First-principles data

| compound | symmetry | system | experiment | functional | CBM effective mass [m₀] |
|---|---|---|---|---|---|
| In3GaO6 | R3 | +1.5% biaxial strain in the (0001) plane | - | GLLB-SC | 0.23 |
| aluminum antimonide | - | +2.4% biaxial strain in the (111) plane | unstrained AlSb (F-43m): electron mass = 0.3 m_e (approximate) | RPBE | 0.17 |
| Cd4SSeTe2 | Pm | - | - | r2SCAN | 0.10 |
| InAlSb2 | P3m1 | - | - | r2SCAN | 0.13 |
| zeta-niobium pentoxide | - | -0.5% uniaxial strain along [100] | unstrained Nb2O5 (phase not stated): electron mass = 3 m_e (density-of-states) | PBE | 1.20 |
| ZrGeSiN4 | Pm | - | - | LDA | 0.43 |
| h-boron nitride | - | -1.6% uniaxial strain along [1-100] | - | LDA | 0.51 |
| K2Si2O5 | I41/a | - | - | PBEsol | 0.52 |